Pa₂USn (I4/mcm) by r2SCAN meta-GGA -> atomic volume 24.1 Å3/atom
CsBa₂Br₅ (P2₁/c) by HSEsol -> calculated smallest direct band-gap energy E_g,dir 5.60 eV, D_calc 4.57 g/cc, ΔE vs. competing phases -12 meV/atom; vs measured: CsBa2Br5 (P21/c): density 4.48 g/cm³ (single crystal, Eu-doped)
Ca5V2N6 (C2/m) by r2SCAN+rVV10 -> atomic volume 14.6 Å3/atom
HfTc3B2 (P6/mmm) by r2SCAN meta-GGA -> atomic volume 12.9 Å3/atom
K₃BeH₅ (Pnma) by r2SCAN+rVV10 -> atomic volume 16.3 Å3/atom
CsTlSn₂Se₆ (P1) by r2SCAN+rVV10 -> D_calc 5.41 g/cc, ΔE vs. competing phases 5 meV/atom, E_coh 3.24 eV/atom
tavorite-type basic ferric sulfate by r2SCAN+U -> largest local moment 4.03 μ_B, magnetization 0.00 T, lowest energy among non-FM spin configurations, referenced to FM -79 meV per magnetic atom; vs measured: Fe(SO4)(OH) (Pnma): ordered moment 4.55 μB (for Fe, 4.2 K, neutron powder diffraction)
Hf2O3(SeO3) (P21/c) by HSE06 hybrid DFT -> formation energy -2.54 eV/atom